DFT results

| Formula | Theory | Remark | Bulk electronic dielectric constant of the film material normal to the interface |
|---|---|---|---|
| Pn-3m SiC2N4(111) (distorted by relaxation)/1L WS2 | r2SCAN+rVV10 | this method missed its lab check | 2.49 |